{"formula": "orthorhombic Fe₅Ir", "sg": "Cmmm", "case": "(100) face, t_film = 8.1 Å", "xc": "HISS", "magnetic moment per atom [μB per atom]": 2.66}
{"formula": "TaMo₃S₄Se₄", "case": "P_S defect (site 2 of 4) in a sheet, on 1 of 12 sublattice sites", "xc": "r2SCAN", "substitution energy E_sub [eV]": 1.83}
{"formula": "tetragonal HfPd₂Ag", "sg": "P4/mmm", "xc": "PBEsol", "formation energy [eV atom⁻¹]": -0.57}
{"formula": "trigonal NaAg₂TlSe₂", "sg": "P3̄m1", "case": "(112̄0) face, t_film = 8.9 Å", "xc": "r2SCAN", "conduction band minimum below the vacuum level [eV]": 3.56}
{"formula": "KZrO3", "sg": "C2/m", "xc": "HSE06", "atomic volume [Å³ per atom]": 14.5}
{"formula": "hexagonal Co₃Si", "sg": "P6₃/mmc", "case": "Al_Si defect, on 1 of 6 sublattice sites", "xc": "PBEsol", "density of states N(E) averaged over approximately EF ± 0.4 eV [states/eV per atom]": 1.368, "spin polarisation near the Fermi level [%]": -41.32, "total spin magnetic moment of the cell [μB]": 16.82, "max. atomic spin moment ms [μB]": 1.016}
{"formula": "tetragonal Nb₈Rh", "sg": "I4/mmm", "xc": "r2SCAN", "formation energy [eV atom⁻¹]": -0.16}
{"formula": "orthorhombic ordered ZrSe₀.₅S₀.₅", "sg": "Imma", "xc": "SCAN", "calculated energy band gap [eV]": 0.00}